Calculated properties

Crystal, Symmetry, System, Theory, Remark, Result
3C-silicon carbide, -, "point defect Ag_Si, 3C polytype, charge +1, spin 1, about C3v symmetry, nucleus: C with 3 Si at 1.88 Å and 1 Ag at 2.13 Å, 3.45 Å from the atom with the most spin", HSE06 hybrid DFT, -, ¹³C isotropic hyperfine parameter a_iso -1.40 MHz; ¹³C anisotropic hyperfine parameter b (A∥ = a + 2b) -3.91 MHz; spin density integrated over the atom's Voronoi cell -0.046 electrons; s-orbital spin population in the atom's PAW sphere -0.001 electrons; local p-channel spin population (PAW-sphere projection) -0.024 electrons
C, Fd-3m, "Au on C's site, charge 0, spin 3/2, about Td symmetry, nucleus: C with 4 C at 1.52 to 1.54 Å, 5.07 Å from the atom with the most spin, mean of 12 alike", r²SCAN on HSE06 geometries, in a test radical the isotropic part was over 25% off the all-electron value, ¹³C isotropic hyperfine parameter a_iso 2.35 MHz; ¹³C anisotropic hyperfine parameter b (A∥ = a + 2b) 0.47 MHz